First-principles data

Compound; Space group; Theory; Result
C10H10O4Te2; P-1; r2SCAN+D4+SOC; hole mass (harmonic mean over directions) 1.273 m_e
La2Pt3ZnSn4; P-4m2; LAK; density of states within about 0.2 eV of the Fermi level 0.357 states/eV per atom